DFT results

In2AsP in P-4m2, (112) surface, ending in In2AsP over In2AsP, from the bulk band edges
functional: HSE
electron affinity: 4.48 eV

Co2K3F7 (100) in C2, no. 5, terminated by F over K, from the bulk band edges
functional: HSE
electron affinity: 0.14 eV

tetragonal perovskite barium titanate (100), terminated by TiO2 over BaO, from the bulk band edges
functional: HSE
electron affinity: 3.98 eV
experiment: BaTiO3 (P4mm): electron affinity 3.82 eV

Fe(BF4)2 in C2/m, (110) surface, ending in F over F and B, from the bulk band edges
functional: r2SCAN+U+rVV10
electron affinity: 4.38 eV

LaAgSe2O8 (001) in P-1, no. 2, terminated by O over O and O, from the bulk band edges
functional: HSE
electron affinity: 3.99 eV

lanthanum fluorosulfide (001) in P4/nmm, no. 129, terminated by S over La, from the bulk band edges
functional: HSE
electron affinity: 4.58 eV

Fe2Se3S in Pm, (001) surface, ending in Se over Fe and S, from the bulk band edges
functional: r²SCAN
electron affinity: 4.26 eV

MgB7 in Imma, (110) surface, ending in half a plane of B over Mg, from the bulk band edges
functional: r²SCAN
electron affinity: 2.77 eV

Ca4PNSe (010) in Cmcm, no. 63, terminated by Ca over Ca and PSe, from the bulk band edges
functional: r²SCAN
electron affinity: 2.06 eV

Pr3SbO7 (201) in Cmcm, no. 63, terminated by O (out of PrO2) over O (out of PrO2), PrSbO (out of PrSbO2) and PrO2, from the bulk band edges
functional: r²SCAN
remark: 4f levels left out
electron affinity: 3.26 eV

TeSe2 (0001) in R-3m, no. 166, terminated by Se over Te, from the bulk band edges
functional: r2SCAN+rVV10
electron affinity: 5.21 eV

Sr5Sb3F (001) in I4/mcm, no. 140, terminated by half a plane of SbF over 2 Sr, from the bulk band edges
functional: HSE
electron affinity: 2.89 eV

Na2CaP2S6·8H2O (11-1) in C2/c, no. 15, terminated by S over NaPS, from the bulk band edges
functional: HSE
electron affinity: 2.08 eV

PtAsP (210) in P213, no. 198, terminated by P over P and 2 Pt, from the bulk band edges
functional: r²SCAN
electron affinity: 4.56 eV

BaFe2Se4O12 (001) in P2/c, no. 13, terminated by O (out of SeO) over half a plane of Ba, Se (out of SeO) and O, from the bulk band edges
functional: r2SCAN+U
electron affinity: 4.05 eV

fresnoite (TiBa2Si2O8), (100) slab, terminated by O over Ba, from the bulk band edges
functional: HSE
electron affinity: 1.50 eV

LaAsO3 (10-1) in P21/m, no. 11, terminated by As over 2 O, from the bulk band edges
functional: r²SCAN
electron affinity: 2.58 eV

PtSe (100) in P42/mmc, no. 131, terminated by half a plane of PtSe2 over Pt, from the bulk band edges
functional: r²SCAN
electron affinity: 5.59 eV

SrTi2O5 in Cmcm, (010) surface, ending in 2 O over Sr, from the bulk band edges
functional: HSE
electron affinity: 2.87 eV

Cu2SiSe3 (110) in Cmc21, no. 36, terminated by CuSiSe2 over Cu2Se2, from the bulk band edges
functional: HSE
electron affinity: 3.93 eV

ZrBaN2 (001) in P4/nmm, no. 129, terminated by Ba over N, from the bulk band edges
functional: r²SCAN
electron affinity: 0.73 eV

SmMoO4F in P21/c, (001) surface, ending in O over F (out of OF), O (out of OF) and Mo, from the bulk band edges
functional: r²SCAN
remark: 4f levels left out
electron affinity: 4.66 eV

SrMnSe2O6 (001) in P21/c, no. 14, terminated by MnSeO over half a plane of O, half a plane of O and O, from the bulk band edges
functional: r2SCAN+U
electron affinity: 1.43 eV

Cs4Re6C4N4S9 (11-1) in P-1, no. 2, terminated by 2 N (out of CsN2S2) over Cs (out of Cs2S2), 2 C, CsS2 (out of Cs2S2), 2 S, 2 Re, CsS2 (out of CsN2S2) and CsN2S2, from the bulk band edges
functional: r2SCAN+rVV10
electron affinity: 3.40 eV

barium trisulfide (010) in P21212, no. 18, terminated by half a plane of S over S, from the bulk band edges
functional: r2SCAN+rVV10
electron affinity: 4.57 eV

C12H8Cl2CoN4S2 in P-1, (100) surface, ending in H over Cl, half a plane of C, H, C, CS (out of C2HS), 2 C, N, half a plane of H and CHN, from the bulk band edges
functional: HSE
electron affinity: 2.82 eV

Ba2H3Br (10-11) in P-3m1, no. 164, terminated by half a plane of H over H and Ba, from the bulk band edges
functional: r²SCAN
electron affinity: 1.45 eV

GaInMgF6 (0001) in P312, no. 149, terminated by half a plane of In over 3 F, from the bulk band edges
functional: r²SCAN
electron affinity: 2.07 eV

Ti3Ni4Sb4 in I-42m, (001) surface, ending in 2 Ni over Sb, from the bulk band edges
functional: r²SCAN
electron affinity: 3.71 eV

WSrBa2O6 (101) in I4/m, no. 87, terminated by half a plane of Sr over O, from the bulk band edges
functional: r²SCAN
electron affinity: -0.13 eV

CuSrSeF (102) in P4/nmm, no. 129, terminated by CuF over SrSe, from the bulk band edges
functional: r²SCAN
electron affinity: 1.95 eV

huntite-type cerium scandium borate (01-12), terminated by half a plane of O over ScB, half a plane of O and O, from the bulk band edges
functional: HSE
electron affinity: 1.09 eV